Simulation summary

TiVIr6 (space group P-6m2), at 20 GPa | HSE06 hybrid DFT | calculated bandgap energy: 0.00 eV
SnCd4S3Se2 (space group C2/m, no. 12) | HSE06 hybrid DFT | calculated bandgap energy: 0.41 eV
Al5N3Sb2 (space group I4/mmm, no. 139) | HSE06 hybrid DFT | calculated bandgap energy: 0.00 eV
Mg2LaPt (space group Cmcm, no. 63) | HSE06 hybrid DFT | calculated bandgap energy: 0.00 eV